Calculated properties

We ran PET-MAD-S 1.6 (machine-learned potential) on ordered Sn0.5Ge0.5 (space group P63mc, #186) and found that its bulk modulus is 51 GPa. We ran PET-OMat-S (machine-learned potential) on AlGaInN3 (space group P3m1, #156) and found that its bulk modulus is 152 GPa. When Hf3Zr (space group Pmm2) is calculated with DFT (PBEsol), the bulk modulus is 110 GPa. We ran PET-MAD-S 1.6 (machine-learned potential) on Nb6Si2CN3 (space group Amm2, #38) and found that its bulk modulus is 203 GPa. We ran PET-OMat-S (machine-learned potential) on Si5C3 (space group P-43m) and found that its bulk modulus is 158 GPa. We ran PET-OMat-S+D3(BJ) (machine-learned potential) on TaAgS3 (space group Pnma, #62) and found that its bulk modulus is 34 GPa. We ran SevenNet-0 (machine-learned potential) on Al4BSbAs4 (space group Imm2, #44) and found that its bulk modulus is 69 GPa. When Al7P3Sb3As (space group P1) is calculated with PET-OMat-S (machine-learned potential), the bulk modulus is 64 GPa.